Calculated properties

crystal  space group  case  method  remark  result
Ruddlesden-Popper Ba2ZrO4  -  -1% uniaxial strain along [100]  r2SCAN meta-GGA  doubtful: two programs disagree under PBEsol  min. Ba–1NN distance 2.635 Å
BaAg2TiF8  P2/m, monoclinic  +1.5% biaxial strain in the (100) plane, other dimensions held  r2SCAN meta-GGA  doubtful: two programs disagree under PBEsol  min. Ba–1NN distance 2.616 Å; longest Ba bond length in the first coordination shell 2.779 Å